{"formula": "anatase TiO2", "case": "Mn dopant on a Ti site (Mn_Ti), total magnetic moment 3 μB for q = 0 and 4 μB for q = -1", "xc": "DD-r2SCAN", "ΔQ (0/-1) [amu^½ Å]": 1.57, "largest shift in atomic position between the relaxed 0 and -1 charge states [Å]": 0.13}
{"formula": "InGaZnO4", "sg": "P2/m, monoclinic", "case": "F–F complex (F_i–F_i), ordered cations, spin moment of 1 μB in the -1 charge state and 0 μB in the -2 charge state, with the -2 state in a metastable geometry", "xc": "DD-r2SCAN", "remark": "one charge is never the lowest (negative U)", "ΔQ (-1/-2) [amu^½ Å]": 3.02, "largest shift in atomic position between the relaxed -1 and -2 charge states [Å]": 0.23}
{"formula": "wurtzite GaN", "sg": "P63mc", "case": "Fe on Ga's site next to interstitial H, net spin 5 μB at charge +1 and 4 μB at charge 0, in a metastable form at charge 0", "xc": "DD-r2SCAN", "ΔQ (+1/0) [amu^½ Å]": 2.90, "largest shift in atomic position between the relaxed +1 and 0 charge states [Å]": 0.30}
{"formula": "quartz (SiO2)", "sg": "P3221, trigonal", "case": "B–Cu complex (B_Si–Cu_i), total magnetic moment 1 μB for q = +1 and 0 μB for q = 0", "xc": "HISS", "ΔQ (+1/0) [amu^½ Å]": 5.22, "largest shift in atomic position between the relaxed +1 and 0 charge states [Å]": 0.50}
{"formula": "α-quartz GeO2", "sg": "P3121", "case": "Al on Ge's site, net spin 2 μB at charge +1 and 1 μB at charge 0, in a metastable form at charge 0", "xc": "HISS", "ΔQ (+1/0) [amu^½ Å]": 2.86, "largest shift in atomic position between the relaxed +1 and 0 charge states [Å]": 0.20}
{"formula": "cubic GaAs", "case": "O–vacancy complex (O_As–V_Ga), total magnetic moment 2 μB for q = 0 and 1 μB for q = -1", "xc": "HISS", "ΔQ (0/-1) [amu^½ Å]": 4.79, "largest shift in atomic position between the relaxed 0 and -1 charge states [Å]": 0.32}
{"formula": "C", "sg": "Fd-3m, cubic", "case": "substitutional Ir impurity (Ir_C), total magnetic moment 0 μB for q = +1 and 1 μB for q = 0", "xc": "HSE06", "ΔQ (+1/0) [amu^½ Å]": 1.80, "largest shift in atomic position between the relaxed +1 and 0 charge states [Å]": 0.13}
{"formula": "monoclinic ZrO2", "case": "Cd dopant on a Zr site (Cd_Zr), total magnetic moment 2 μB for q = +2 and 1 μB for q = +1", "xc": "HSE06", "remark": "the same atoms are lower as another defect", "ΔQ (+2/+1) [amu^½ Å]": 2.79, "largest shift in atomic position between the relaxed +2 and +1 charge states [Å]": 0.18}
{"formula": "diamond cubic Si", "sg": "Fd-3m, cubic", "case": "Bi–N complex (Bi_Si–N_i), total magnetic moment 0 μB for q = +2 and 1 μB for q = +1", "xc": "r2SCAN", "remark": "one charge would lose its carrier to a band", "ΔQ (+2/+1) [amu^½ Å]": 2.13, "largest shift in atomic position between the relaxed +2 and +1 charge states [Å]": 0.14}
{"formula": "beta-Si3N4", "sg": "P63/m", "case": "P on Si's site next to P on Si's site, net spin 1 μB at charge +1 and 0 μB at charge 0, in a metastable form at charge +1", "xc": "r2SCAN", "remark": "it has rearranged away from the named sites; one charge is never the lowest (negative U)", "ΔQ (+1/0) [amu^½ Å]": 2.15, "largest shift in atomic position between the relaxed +1 and 0 charge states [Å]": 0.35}
{"formula": "an N vacancy near the interface of Si3N4 on Si(111)", "case": "5.4 Å into the amorphous Si3N4 from interface 1, at a site bonded to 3 Si", "xc": "HSE06", "remark": "one site in one model; the defect moves or rebonds away from this site; this method missed its lab check; includes rebonding", "ΔQ (+1/-1) [amu^½ Å]": 10.4}
{"formula": "beta-SiC", "case": "C monovacancy (V_C), total magnetic moment 0 μB for q = +2 and 1 μB for q = +1", "xc": "r2SCAN", "ΔQ (+2/+1) [amu^½ Å]": 1.56, "largest shift in atomic position between the relaxed +2 and +1 charge states [Å]": 0.12}